Calculated properties

We ran PW6B95-D3(BJ)//ωB97X-D3(BJ) on an intermediate of the gas-phase ligand exchange Sc(N(CH3)2)3 + Zn(C2H5)2 → Sc(N(CH3)2)2(C2H5) + Zn(N(CH3)2)(C2H5) (singlet, with both the old and the new bonds) (remark: not checked against measurements) and found that its enthalpy at 298 K with respect to the infinitely separated reactants is -111.3 kJ/mol.
When the product-side complex on the gas-phase ligand-exchange pathway from TiHF3 + SiH4 to TiH2F2 + SiH3F (singlet) is calculated with r²SCAN-D4//ωB97X-D3(BJ) (remark: not checked against measurements), the enthalpy at 298 K with respect to the infinitely separated reactants is 72.3 kJ/mol.
We ran r²SCAN-D4//ωB97X-D3(BJ) on the pre-reactive complex in the gas-phase reaction of RuCl4 with CH3CH(CH3)OH forming Ru(CH3CH(CH3)O)Cl3 and HCl (singlet) (remark: not checked against measurements; a ground state's spin is unsure) and found that its enthalpy at 298 K with respect to the infinitely separated reactants is -65.9 kJ/mol.
When the pre-reactive complex for the protonolysis reaction RuF5 + CH3OH → Ru(CH3O)F4 + HF in the gas phase (quartet) is calculated with r²SCAN-D4//ωB97X-D3(BJ) (remark: not checked against measurements), the enthalpy at 298 K with respect to the infinitely separated reactants is -166.0 kJ/mol.
When the pre-reactive complex for the protonolysis reaction GeCl4 + HN(CH3)2 → GeCl3N(CH3)2 + HCl in the gas phase (singlet) is calculated with ωB97M-V//ωB97X-D3(BJ) (remark: not checked against measurements), the enthalpy at 298 K with respect to the infinitely separated reactants is -36.2 kJ/mol.
We ran ωB97M-V//ωB97X-D3(BJ) on the reactant complex of the gas-phase protolysis WHCp2I + HI → WCp2I2 + H2 (singlet) (remark: not checked against measurements) and found that its enthalpy at 298 K with respect to the infinitely separated reactants is -20.2 kJ/mol.
We ran r²SCAN-D4//ωB97X-D3(BJ) on the product-side complex on the gas-phase ligand-exchange pathway from InH(CH3)2 + BH3 to InH2(CH3) + BH2CH3 (singlet) (remark: not checked against measurements) and found that its enthalpy at 298 K with respect to the infinitely separated reactants is -157.9 kJ/mol.
When the pre-reactive complex for the protonolysis reaction WO(OH)2Cl2 + H2O → WO(OH)3Cl + HCl in the gas phase (singlet) is calculated with ωB97M-V//ωB97X-D3(BJ) (remark: not checked against measurements), the enthalpy at 298 K with respect to the infinitely separated reactants is -54.7 kJ/mol.
When the reactant complex (RC) for the ligand-exchange reaction SnH3Cl + BH3 → SnH4 + BH2Cl in the gas phase (singlet) is calculated with ωB97M-V//ωB97X-D3(BJ) (remark: not checked against measurements), the enthalpy at 298 K with respect to the infinitely separated reactants is -56.1 kJ/mol.
We ran PBE0-D3(BJ)//ωB97X-D3(BJ) on the product-side complex in the gas-phase protolytic ligand exchange SiF(NH2)3 + NH3 → Si(NH2)4 + HF (singlet) (remark: not checked against measurements) and found that its enthalpy at 298 K with respect to the infinitely separated reactants is 34.8 kJ/mol.
We ran ωB97M-V//ωB97X-D3(BJ) on the product-side complex on the gas-phase ligand-exchange pathway from PtF6 + SiCl4 to PtClF5 + SiCl3F (triplet) (remark: not checked against measurements; strong spin-orbit coupling is left out) and found that its enthalpy at 298 K with respect to the infinitely separated reactants is -172.3 kJ/mol.
We ran PBE0-D3(BJ)//ωB97X-D3(BJ) on the reactant complex of the gas-phase protolysis WH(CH3O)Cp2 + CH3OH → W(CH3O)2Cp2 + H2 (singlet) (remark: not checked against measurements) and found that its enthalpy at 298 K with respect to the infinitely separated reactants is -44.5 kJ/mol.
We ran r²SCAN-D4//ωB97X-D3(BJ) on the reactant complex of the gas-phase protolysis WO(OH)3F + H2O → WO(OH)4 + HF (singlet) (remark: not checked against measurements) and found that its enthalpy at 298 K with respect to the infinitely separated reactants is -48.8 kJ/mol.
When an intermediate in the gas-phase ligand-exchange reaction GaH(CH3)2 + AlH3 → GaH2(CH3) + AlH2(CH3) (singlet, with both the old and the new bonds) is calculated with ωB97M-V//ωB97X-D3(BJ) (remark: not checked against measurements), the enthalpy at 298 K with respect to the infinitely separated reactants is -97.2 kJ/mol.
When the product complex of the gas-phase ligand exchange Rh(C2H4)2(acac) + SiH3N(CH3)2 → Rh(N(CH3)2)(C2H4)2 + SiH3OC(CH3)(CHC(CH3)(O)) (singlet; acac: acetylacetonate) is calculated with PW6B95-D3(BJ)//ωB97X-D3(BJ) (remark: not checked against measurements), the enthalpy at 298 K with respect to the infinitely separated reactants is -20.4 kJ/mol.
We ran PBE0-D3(BJ)//ωB97X-D3(BJ) on the reactant complex of the gas-phase oxidative addition PtCl2(CO) + SiHCl3 → PtH(SiCl3)Cl2(CO) (singlet) (remark: not checked against measurements) and found that its enthalpy at 298 K with respect to the infinitely separated reactants is -71.7 kJ/mol.
When the product complex of the gas-phase ligand exchange MnCp2 + AlCl3 → MnCpCl + AlCpCl2 (sextet) is calculated with ωB97M-V//ωB97X-D3(BJ) (ωB97X-V for some structures) (remark: not checked against measurements; a ground state's spin is unsure), the enthalpy at 298 K with respect to the infinitely separated reactants is -127.4 kJ/mol.
When the product complex of the gas-phase ligand exchange Nb(CH3)2Cl3 + Al(CH3)3 → Nb(CH3)3Cl2 + Al(CH3)2Cl (singlet) is calculated with r²SCAN-D4//ωB97X-D3(BJ) (remark: not checked against measurements), the enthalpy at 298 K with respect to the infinitely separated reactants is -70.9 kJ/mol.
When an intermediate in the gas-phase ligand-exchange reaction RhCl(CO)2 + BBr3 → RhBr(CO)2 + BBr2Cl (singlet, with both the old and the new bonds) is calculated with PBE0-D3(BJ)//ωB97X-D3(BJ) (remark: not checked against measurements), the enthalpy at 298 K with respect to the infinitely separated reactants is -122.6 kJ/mol.
We ran r²SCAN-D4//ωB97X-D3(BJ) on the reactant complex of the gas-phase ligand exchange Cu(iPr-amd) + SiCl4 → CuCl + SiCl3N(C(CH3)(NCH(CH3)2))(CH(CH3)2) (singlet; iPr-amd: N,N'-diisopropylacetamidinate) (remark: not checked against measurements) and found that its enthalpy at 298 K with respect to the infinitely separated reactants is -76.2 kJ/mol.
We ran r²SCAN-D4//ωB97X-D3(BJ) on an intermediate of the gas-phase ligand exchange Ta(CH3O)5 + Al(CH3)3 → Ta(CH3O)4(CH3) + Al(CH3O)(CH3)2 (singlet, with both the old and the new bonds) (remark: not checked against measurements) and found that its enthalpy at 298 K with respect to the infinitely separated reactants is -125.0 kJ/mol.
We ran PBE0-D3(BJ)//ωB97X-D3(BJ) on the product complex of the gas-phase silylation Pt(acac)2 + SiH2Cl2 → Pt(SiHCl2)(acac) + Hacac (singlet; Hacac: acetylacetone (enol), acac: acetylacetonate) (remark: not checked against measurements) and found that its enthalpy at 298 K with respect to the infinitely separated reactants is -58.1 kJ/mol.
We ran PBE0-D3(BJ)//ωB97X-D3(BJ) on the product complex of the gas-phase protolysis Nb((CH3)3CN)(N(CH3)2)3 + HI → Nb((CH3)3CN)(N(CH3)2)2I + HN(CH3)2 (singlet) (remark: not checked against measurements) and found that its enthalpy at 298 K with respect to the infinitely separated reactants is -160.7 kJ/mol.
We ran PW6B95-D3(BJ)//ωB97X-D3(BJ) on the pre-reactive complex for the protonolysis reaction WBr2F3 + HF → WBrF4 + HBr in the gas phase (doublet) (remark: not checked against measurements; strong spin-orbit coupling is left out) and found that its enthalpy at 298 K with respect to the infinitely separated reactants is -41.7 kJ/mol.